crystal; symmetry; case; method; remark; result
Cs4HfSnCl12; R-3m; -; PBEsol; doubtful; hole mass (harmonic mean over directions) 1.750 m_e
Mg6S5Te; P3m1; -; PBEsol; -; volume 24.1 Å³/atom
8H-ZnS; -; uniaxial [0001] strain of +1%; r2SCAN; -; "energy relative to the unstrained cell 0.648 meV/atom; uniaxial stress, positive in tension 1.252 GPa"
In4PN3; P-43m; -; optB86b-vdW; -; "Vickers hardness (empirical estimate) 6.064 GPa; longitudinal speed of sound in a polycrystal 5.068 km/s; transverse speed of sound in a polycrystal 2.561 km/s; elastic Debye temperature 325.9 K"